r²SCAN+rVV10 gives a single Zn adatom on the Ag(100) surface a nearest-neighbor Ag distance at the lowest-energy site of 2.60 angstrom, a height h at the preferred adsorption site, above the top atom of the clean surface of 1.57 angstrom, a Bader charge in the ground-state adsorption site of 0.19 e and an abs(m_s) of the adatom from Hirshfeld partitioning, lowest-energy adsorption site of 0.00 μB.